monoclinic titanium vanadium nitride Ti3V2N4 in C2/m, monoclinic, (001) surface plane, 12.4-Å-thick slab
functional: HSE12s
calculated energy gap: 0.00 eV

trigonal rubidium silver telluride RbAg3Te2 in P-3m1, trigonal
functional: hybrid DFT (HSE06)
calculated maximum bandgap in the neighbourhood of the Fermi energy: 2.390 eV
calculated HOMO-LUMO gap: 2.390 eV

trigonal PtAu2 intermetallic in P-3m1, trigonal, (11-20) surface plane, 7.1-Å-thick slab
functional: hybrid DFT (HSE06)
work function: 4.96 eV

tetragonal La2AsTe in P4/mmm, tetragonal, (110) surface plane, 12.5-Å-thick slab
functional: r2SCAN+SOC
surface formation energy: 0.48 J/m²

VPt5Ni6 in Immm, (001) surface, 5.6 Å film
functional: MGGAC
remark: doubtful
work function: 5.02 eV

monoclinic zirconium tantalum tin selenide Zr2TaSnSe8 in Pm, monoclinic
functional: rVV10
frequency of the lowest Γ-point optical mode (negative values denote imaginary frequencies): -80.65 1/cm

orthorhombic Ag7Cu3 intermetallic in Amm2, orthorhombic, (010) surface plane, 6.0-Å-thick slab
functional: DFT (r2SCAN)
surface formation energy: 1.12 J/m²

orthorhombic Nb2MoW5 intermetallic in Immm, orthorhombic
functional: MACE-MPA-0 (machine-learned potential)
B_0: 321 GPa

Ag6Mo2O7F3Cl in P3m1, neutral F vacancy, 38-atom cell
functional: DFT-PBEsol
largest displacement magnitude among host-lattice atoms: 0.429 Å

monoclinic Ti2La2SiO9 in C2/m, monoclinic, Ca atom occupying a La lattice site (Ca_La) (19-fold site), on 1 of 4 sublattice sites
functional: DD-r2SCANH
calculated HOMO-LUMO gap: 2.900 eV
net μ_spin per cell: 1 μB
largest on-site spin moment: 0.452 μB

orthorhombic SrAg2Al5 intermetallic in Immm, orthorhombic, Au atom occupying an Ag lattice site (Au_Ag), on 1 of 8 sublattice sites
functional: BEEF-vdW
remark: doubtful: it includes the strain energy of another functional's geometry
substitution energy: -0.96 eV

FeSi2 in P4/mmm, (101) surface, 11.9 Å film
functional: DFT (r2SCAN)
surface formation energy: 1.67 J/m²